Simulation summary

crystal	space group	system	theory	remark	computed band gap [eV]
rhombohedral Cd4ZnSe2Te3	R3m, no. 160	-	SG4	doubtful: the gap is so narrow that the bands may be crossed or inverted	0.14
rhombohedral K4ZnSb2	R-3m, no. 166	-2% isotropic strain within the (10-10) plane	HSE06	-	1.47
monoclinic In2GaAlSb4	Cm, no. 8	-	HSE06	-	0.57
Ba2Au4ZnGaIn2	C222	-	r2SCAN+SOC	-	0.00
monoclinic In3Ga3Sb2P4	Cm, no. 8	+1.6% biaxial strain in (001), no Poisson relaxation	HSE06	-	0.62
tetragonal LiZrPdGa	I-4m2, no. 119	-	DD-PBE0	-	1.02
monoclinic ScSb3Se3Te3	Pm, no. 6	-	PBE0	-	1.33
tetragonal IrCu2Zn	I4/mmm, no. 139	in the unit cell of IrRh2Zn	TM	-	0.00
TiNbRu3Al	Amm2	-	HSE12s	-	0.00
trigonal NiCo2Ge2	P3m1, no. 156	-	r2SCAN	-	0.00
tetragonal Pt2CuAu	I4/mmm, no. 139	-	LDA	-	0.00
tetragonal InGaB2N4	I-42m, no. 121	+0.8% strain applied along the [001] axis	r2SCAN	-	2.29